| Crystal | System | Theory | Remark | Result |
|---|---|---|---|---|
| the reaction BBB* → B2* + B* on Si-terminated tetragonal MoSi2(112) | - | harmonic transition-state theory on rev-vdW-DF2 | this method missed its lab check on barriers; the surface itself rearranges; an adsorbed atom has sunk below the surface; the saddle has no imaginary mode on a rigid slab; the barrier may be too low, as DFT didn't follow the whole path | log10(k_rev/s⁻¹) at 300 °C, per site at unit coverages 5.5 |
| surface decomposition of SiI3N(CH3)2* to SiI2N(CH3)2* + I* on the Si termination of TaSi2(10-12) | - | harmonic transition-state theory on optB88-vdW//rev-vdW-DF2 | the same calculation in rev-vdW-DF2 missed its lab check on barriers; the surface itself rearranges | log10(k_rev/s⁻¹) at 300 °C, per site at unit coverages -3.4 |
| reaction Ni(EtCp)2* → Ni(cyclo[C(CHCH3)CHCHCHCH])(EtCp)* + H* on Ni(111) | - | harmonic transition-state theory on r²SCAN+rVV10//rev-vdW-DF2 | the same calculation in rev-vdW-DF2 missed its lab check on barriers; its magnetic state may differ from rev-vdW-DF2's | log10(k_rev/s⁻¹) at 300 °C, per site at unit coverages -6.5 |
| the reaction Rh(cod)(Cp)* → Rh(cyclo[CCHCHCHCH])(cod)* + H* on Rh(211) | cod: 1,5-cyclooctadiene | harmonic transition-state theory on RPBE//rev-vdW-DF2 | - | log10(k_rev/s⁻¹) at 300 °C, per site at unit coverages -3.7; log10 of the reactive sticking coefficient at 300 °C -9.6 |
| the reaction Ti(CH3)Cl3* + Si* → Ti(CH3)Cl2* + SiCl* on Si-terminated C49-TiSi2(021) (axes a < c < b) | - | harmonic transition-state theory on optB88-vdW//rev-vdW-DF2 | the same calculation in rev-vdW-DF2 missed its lab check on barriers; the surface itself rearranges | log10(k_rev/s⁻¹) at 300 °C, per site at unit coverages 0.5 |
| decomposition of surface-bound SiH3SiH2 to surface-bound SiH3 and SiH2 on silicon-terminated CoSi2(111) | - | harmonic transition-state theory on rev-vdW-DF2 | this method missed its lab check on barriers; no saddle was found on the path | log10(k_rev/s⁻¹) at 300 °C, per site at unit coverages 9.4 |
| SiClCH2CHCH2* → SiCH2CHCH2* + Cl* on Ni/Si-terminated NiSi(111) | - | harmonic transition-state theory on r²SCAN+rVV10//rev-vdW-DF2 | the same calculation in rev-vdW-DF2 missed its lab check on barriers; a pose that displaces a surface atom is lower | log10(k_rev/s⁻¹) at 300 °C, per site at unit coverages 7.2 |
| reaction MoO2(acac)2* → MoO2(CH3C(O)CC(CH3)O)(acac)* + H* on Mo(110) | acac: acetylacetonate | harmonic transition-state theory on RPBE//rev-vdW-DF2 | close to its periodic image, so may depend on the cell's size | log10(k_rev/s⁻¹) at 300 °C, per site at unit coverages 7.9 |
| surface reaction hfac(ads) + CH3OH(ads) → Hhfac(ads) + CH3O(ads) on Ru(0001) | Hhfac: hexafluoroacetylacetone (enol), hfac: hexafluoroacetylacetonate | harmonic transition-state theory on RPBE//rev-vdW-DF2 | - | log10(k_rev/s⁻¹) at 300 °C, per site at unit coverages 9.6 |
| reaction SiHC(CH3)(NCH3)2* → Me-amd* + SiH* on Ir(111) | Me-amd: N,N'-dimethylacetamidinate | harmonic transition-state theory on optB88-vdW//rev-vdW-DF2 | the same calculation in rev-vdW-DF2 missed its lab check on barriers; no saddle, as the path falls straight to the products; a reactant or product has no intact minimum | log10(k_rev/s⁻¹) at 300 °C, per site at unit coverages -5.0 |
| the reaction chain-C6* → CCCCC* + C* on Co/Si-terminated CoSi(100) | chain-C6: a chain of bare carbon atoms | harmonic transition-state theory on RPBE//rev-vdW-DF2 | the surface itself rearranges; the barrier may be far too high, as the path may not begin at the reactant's lowest pose | log10(k_rev/s⁻¹) at 300 °C, per site at unit coverages 9.7 |
| reaction NbH(Cp)* → NbH* + (Cp)* on Si-terminated NbSi2(10-12) | - | harmonic transition-state theory on RPBE//rev-vdW-DF2 | the surface itself rearranges; no saddle, and the path may rise further | log10(k_rev/s⁻¹) at 300 °C, per site at unit coverages 8.6 |
| reaction Al(CH3CH(CH2)CH3)(EtCp)* → Al(CH3CH(CH2)CH3)* + (EtCp)* on Al/Co-terminated CoAl(110) | - | harmonic transition-state theory on RPBE//rev-vdW-DF2 | - | log10(k_rev/s⁻¹) at 300 °C, per site at unit coverages 8.6 |
| step in which adsorbed NH3 and adsorbed O react to give adsorbed NH2 and adsorbed OH on W(110) | - | harmonic transition-state theory on r²SCAN+rVV10//rev-vdW-DF2 | the same calculation in rev-vdW-DF2 missed its lab check on barriers | log10(k_rev/s⁻¹) at 300 °C, per site at unit coverages 8.3 |
| SiClI* dissociation to SiI* + Cl* on Ni-terminated δ-Ni2Si(100) (cell axes ordered b < a < c) | - | harmonic transition-state theory on rev-vdW-DF2 | this method missed its lab check on barriers; a bond is so stretched that an adsorbate may be little more than its pieces | log10(k_rev/s⁻¹) at 300 °C, per site at unit coverages 6.9 |
| the reaction AlH(CH3)2I* + TiI3* → Ti(CH3)I3* + AlH(CH3)I* on Al-terminated γ-TiAl(110) | - | harmonic transition-state theory on r²SCAN+rVV10//rev-vdW-DF2 | the same calculation in rev-vdW-DF2 missed its lab check on barriers; the energy of spin polarization is rev-vdW-DF2's; only an estimate, as no saddle converged; the slab's lower magnetic state isn't used | log10(k_rev/s⁻¹) at 300 °C, per site at unit coverages 9.7 |
| surface reaction Si2H6_ads + F_ads → SiH3SiH2_ads + HF_ads on Si-terminated Mo5Si3(110) | - | harmonic transition-state theory on r²SCAN+rVV10//rev-vdW-DF2 | the same calculation in rev-vdW-DF2 missed its lab check on barriers; an earlier saddle may be higher; a reactant or product has no intact minimum | log10(k_rev/s⁻¹) at 300 °C, per site at unit coverages 6.8 |
| the reaction Al(C2H5)3F* → Al(C2H5)3* + F* on Al/Rh-terminated RhAl(110) | - | harmonic transition-state theory on r²SCAN+rVV10//rev-vdW-DF2 | the same calculation in rev-vdW-DF2 missed its lab check on barriers | log10(k_rev/s⁻¹) at 300 °C, per site at unit coverages 12.4 |
| reaction Al(Me-amd)* → Al* + Me-amd* on Al-terminated θ-CuAl2(001) precovered with 8.2 N per nm² | 1.46 nm² cell, Me-amd: N,N'-dimethylacetamidinate | harmonic transition-state theory on rev-vdW-DF2 | this method missed its lab check on clean surfaces' barriers; the surface itself rearranges; the layer rearranges into a higher form than its reference, and a lower one may exist; an adsorbed atom has sunk below the surface; the saddle has no imaginary mode on a rigid slab; the search may have missed a lower arrangement of the layer; may include a further rebuilding of the surface; the barrier may be too low, as DFT didn't follow the whole path; DFT didn't follow the whole path | log10(k_rev/s⁻¹) at 300 °C, per site at unit coverages -0.1 |
| the reaction Mo(HF)NF5* → MoNF5* + HF* on Mo/N-terminated β-Mo2N(001) | - | harmonic transition-state theory on rev-vdW-DF2 | this method missed its lab check on barriers; no saddle, as the path falls straight to the products; a reactant or product has no intact minimum | log10(k_rev/s⁻¹) at 300 °C, per site at unit coverages 7.2 |
| step AlBr(ad) + H(ad) → Al(ad) + HBr(ad) on the Al termination of Al3Ta(110) | - | harmonic transition-state theory on r²SCAN+rVV10//rev-vdW-DF2 | the same calculation in rev-vdW-DF2 missed its lab check on barriers; only an estimate, as no saddle converged | log10(k_rev/s⁻¹) at 300 °C, per site at unit coverages 12.7 |